SiH4 (C2/c), at 8 GPa
functional: r²SCAN+rVV10
lattice constant a: 7.143 Å
lattice constant b: 3.643 Å
lattice constant c: 6.988 Å
density: 1.350 g/cm³
mean distance to the nearest neighbour: 1.469 Å
mean distance from the Si site to its 4 nearest neighbours: 1.470 Å

LaMn2Ge2N (Cmmm), -1% biaxial strain in the (001) plane
functional: PBEsol
lattice constant a: 5.590 Å
lattice constant b: 5.599 Å
lattice constant c: 5.556 Å
density: 7.793 g/cm³
mean distance to the nearest neighbour: 2.283 Å
shortest distance from La to its first shell of neighbours: 2.778 Å